[r2SCAN+U] Ba2LaFe3O8 (P4/mmm): crystal density = 6.21 g/cm3, ΔE vs. competing phases = 3 meV atom⁻¹
[r2SCAN+rVV10] Cs1 Hf6 Mg1 S16 Sc23 Se32 (P2/m, #10): crystal density = 4.28 g/cm3, ΔE vs. competing phases = 37 meV atom⁻¹, cohesive energy E_c = 5.40 eV per atom
[r2SCAN] Fe2 Ge1 (Pbcm, #57): crystal density = 8.04 g/cm3, ΔE vs. competing phases = 110 meV atom⁻¹, cohesive energy E_c = 4.36 eV per atom, density of states at the Fermi energy = 0.64 per eV per atom
[r2SCAN] Mg3CdS4 (P-43m): crystal density = 2.79 g/cm3, ΔE vs. competing phases = 24 meV atom⁻¹, cohesive energy E_c = 3.69 eV per atom
[r2SCAN] Ge3 Lu5 (Pnma, #62): crystal density = 9.75 g/cm3, ΔE vs. competing phases = 52 meV atom⁻¹, cohesive energy E_c = 4.98 eV per atom, density of states at the Fermi energy = 0.56 per eV per atom
[r2SCAN] B2 Cd1 O5 Sr1 (C2/c, #15): crystal density = 4.69 g/cm3, ΔE vs. competing phases = -13 meV atom⁻¹, cohesive energy E_c = 5.81 eV per atom
[PBEsol] ordered CaGe0.5Si0.5N2 (I-4, #82): crystal density = 3.96 g/cm3, ΔE vs. competing phases = 10 meV atom⁻¹
[r2SCAN] F1 Gd1 O47 Sn23 (Amm2, #38): crystal density = 6.89 g/cm3, ΔE vs. competing phases = 30 meV atom⁻¹, cohesive energy E_c = 4.90 eV per atom
[r2SCAN] N8 Sc7 Th1 (Fm-3m, #225): crystal density = 5.57 g/cm3, ΔE vs. competing phases = 90 meV atom⁻¹, cohesive energy E_c = 6.56 eV per atom, density of states at the Fermi energy = 0.12 per eV per atom
[r2SCAN] B2 Ca1 O8 Si2 (P-1, #2): crystal density = 3.77 g/cm3, ΔE vs. competing phases = 159 meV atom⁻¹, cohesive energy E_c = 6.41 eV per atom [experimental value: B2 Ca1 O8 Si2 (danburite, Pnma): density 3 g/cm³ (298 K)]
[r2SCAN0] Ca7AgMg16F48 (C2/m): crystal density = 3.05 g/cm3
[vdW-DF3-opt2] As1 H7 Li2 N2 (P1, #1): crystal density = 1.64 g/cm3, ΔE vs. competing phases = 31 meV atom⁻¹